First-principles data

| compound | space group | system | method | energy difference ΔE with respect to the unstrained lattice [meV per atom] | average in-plane normal stress (+ tensile, − compressive) [GPa] |
|---|---|---|---|---|---|
| MoN | P6$_{3}$/mmc | (0001) biaxial strain, ε = +1.6% | SevenNet-l3i5 (machine-learned potential) | 8.821 | 8.319 |
| YSc$_{5}$N$_{6}$ | Pmmm | (001) biaxial strain, ε = -3% | MACE-MPA-0 (machine-learned potential) | 31.05 | -14.49 |